Calculated properties

PBEsol+D3(BJ) run on tetragonal ordered Cs1.5Rb0.5Te in P-4m2, No. 115 (remark: doubtful: it includes the strain energy of another functional's geometry) finished: enthalpy of formation = -1.00 eV atom⁻¹
DFT (LDA) run on monoclinic Ga2S2Te in Cc, No. 9, -3% [100] uniaxial strain finished: strain energy E_s = 4.669 meV/atom, stress along the uniaxial loading direction (positive for tension) = -2.068 GPa